Calculated properties

* H-terminated Ge(110) (one H per surface Ge atom), etch step (*Ge)(*GeH)2GeH + Br2(g) → (*Ge)(*GeH)GeHBr + *GeHBr (Br2 breaking the Ge-Ge chain bond), 1.36 nm² cell: r2SCAN+rVV10 Δμ per cell along the outward normal (final minus initial surface, any gaseous product removed) -0.31 e Å
* rock salt AlN with Mg on 8.33% of the cation sites and Ge on 8.33% of the cation sites, stress-free, one quasi-random Al40Mg4Ge4N48 cell: r2SCAN+rVV10 (remark: this method missed its lab check) ΔE vs. wurtzite (B4) 309.1 meV per formula unit
* gaseous CoCp(CO)(NCMe), name: (acetonitrile)(carbonyl)(cyclopentadienyl)cobalt: binary-encounter-Bethe (BEB) theory on G0W0 levels//ωB97X-D3(BJ) (remark: not checked against measurements; a ground state's spin is unsure) electron-impact total ionization cross section (TICS) at 50 eV 25.1 Å², electron-impact total ionization cross section (TICS) at 70 eV 27.0 Å², electron-impact total ionization cross section (TICS) at 100 eV 27.0 Å², electron-impact total ionization cross section (TICS) at 200 eV 22.6 Å², electron-impact total ionization cross section (TICS) at 500 eV 14.0 Å², electron-impact total ionization cross section (TICS) at 1000 eV 8.70 Å²
* bixbyite indium(III) oxide, Zn_In–N_O pair, charge +2, spin 1, on the In site with 6 O at a mean 2.19 Å, about C1 symmetry: r2SCAN on HSE06 geometries (remark: such values missed their lab check; not corrected for spin contamination) spin-spin contribution to the zero-field splitting D 34533 MHz, magnitude of the spin-spin contribution to the fine-structure parameter E 374 MHz
* Au at a Σ3(110) twist GB in bcc Mo, one solute atom per 0.84 nm²: DFT (r2SCAN) (remark: not checked against measurements) solute energy at the most stable free-surface site on either side of the fracture, relative to substitutional solution in bulk Mo (negative = segregates) -1.74 eV
* pristine C54 TiSi2(001), Cl atom (bonded to Ti of the surface) of reacted WCl5 (split into Cl4W (on Si and Ti) and Cl (on Ti)), coverage 0.64 per nm²: r2SCAN ΔSCF on r2SCAN+rVV10 geometries (remark: its lab check passed, but had no case like this; the thin slab distorts; the surface is metastable, as it has a lower form; other products may be lower) Cl 2p3/2 binding energy (referenced to the Fermi level, calibrated to one measured line) 198.05 eV
* freestanding rutile-type SnO2 (P42/mnm) nanosheet with (001) faces and a thickness of 10 cation layers, with 1 HF taken up on each face per 23 Å² cell: LDA on r2SCAN+rVV10 geometries (remark: not checked against measurements; sensitive to the arrangement of H) magnitude of the vacuum potential step across the slab 0.05 eV
* OH-terminated α-cristobalite SiO2(101) bearing 4.9 single Si–OH groups per square nanometer, C atom (in C6H19GaHfN3O2; bonded to 3 H and N; one of 6 alike) of the adsorbed product of the step Ga-O-H* + Hf(NMe2)4 → Ga-O-Hf(NMe2)3* + HNMe2 (earlier: GaMe3 binds at O-H and loses Me as CH4, then H2O replaces the grafted group's Me with OH, releasing CH4 (twice)), coverage 0.61 per nm²: PBEsol ΔSCF on r2SCAN+rVV10 geometries (remark: not checked against measurements; the product may have lower forms) core-level C 1s binding-energy shift relative to C bonded to 3 H and N in gaseous Hf(NMe2)4, a mean over 8 such atoms 0.25 eV
* lone In atom on free-standing graphene with a single C vacancy, strained by +2% biaxially: r2SCAN+rVV10 (remark: not checked against measurements; assumes that the spin changes freely) energy barrier for passing through the monolayer from the landing site 2.92 eV
* cubic yttria in Ia-3, interstitial Hf (Hf_i) diffusion, path: the lowest for long-range travel, charge +2: hybrid DFT (HSE06) (remark: not checked against measurements) E_mig 2.13 eV, ΔVm (> 0 if the migration barrier rises under compression) 5.4 Å3, strain derivative of the migration barrier for biaxial strain in the (001) plane (tensile positive), minimum over orientations -181 meV/%, dE_m/dε for in-plane biaxial strain, (001) plane (ε > 0 in tension, max. over orientations) 53 meV/%, (∂Em/∂ε)_min over orientations, uniaxial stress along [110], tension positive -163 meV/%, max. dE_m/dε over orientations (uniaxial stress ∥ [110], tensile ε > 0) 95 meV/%
* gaseous LaCl2(NCO), name: dichloro(isocyanato)lanthanum: binary-encounter-Bethe (BEB) theory on G0W0 levels//ωB97X-D3(BJ) (remark: not checked against measurements) electron-impact total ionization cross section (TICS) at 12 eV 0.361 Å², electron-impact total ionization cross section (TICS) at 15 eV 2.73 Å², electron-impact total ionization cross section (TICS) at 20 eV 6.61 Å², electron-impact total ionization cross section (TICS) at 30 eV 11.7 Å², electron-impact total ionization cross section (TICS) at 50 eV 16.0 Å², electron-impact total ionization cross section (TICS) at 70 eV 16.9 Å²
* β-gallium(III) oxide, V_O–Li_Ga pair, charge +2, spin 1, on the Ga site with 4 O at a mean 1.84 Å and the O site with 3 Ga at a mean 1.91 Å, about Cs symmetry, nucleus: Ga with 4 O at 1.82 to 1.86 Å, 3.3 Å from the atom with the most spin: r2SCAN on HSE06 geometries e²qQ/h for ⁶⁹Ga -19.3 MHz, atomic spin population (Voronoi partitioning) -0.004 electrons
* Si27C18O45H54 model of porous organosilicate glass (SiCOH) with two methyls for every three silicon atoms, reaction Si-O + CH3OH → Si-OCH3 + H-O of one molecule with one Si-O bond, at one 1.61 Å bond picked for a low transition state, with the attacked Si bonded to 4 O, and the leaving O to 2 Si at an angle of 148° to the bond, in the product: r2SCAN+rVV10 (remark: the glass is a bond-switching model) Bader charge on Si at the site of attack 3.26 e, atoms-in-molecules (AIM) net charge of the leaving oxygen -1.48 e, atoms-in-molecules (AIM) net charge of the molecule's oxygen -1.39 e, Bader charge on the transferred H atom 0.66 e
* 4H-silicon carbide, V_Si–Ga_Si pair, on the hexagonal site of Si and the quasi-cubic site of Si, net spin 3 μB at charge -2 and 2 μB at charge -3: DFT (r2SCAN) (remark: the spin is unsure; the pair isn't bound at some charges; from an extrapolated curve; such barriers missed their lab check, and real ones can be far lower) height of the crossing point above the initial-state minimum in the configuration coordinate diagram, electron capture at q = -2 0.00 eV
* gaseous Fe(CO)2, name: dicarbonyliron: binary-encounter-Bethe (BEB) theory on Hartree-Fock orbitals with an ωB97M-V threshold (remark: not checked against measurements) rate coefficient for ionization by electron impact (Maxwell–Boltzmann distribution, k_BT_e = 2 eV) 7.8e-16 m³/s
* gas-phase ligand exchange Rh(C2H4)2(acac) + SiH2Cl2 → Rh(C2H4)2Cl + SiH2ClOC(CH3)(CHC(CH3)(O)), acac: acetylacetonate: PW6B95-D3(BJ)//ωB97X-D3(BJ) (remark: not checked against measurements) enthalpy of reaction at 298 K 63.0 kJ mol⁻¹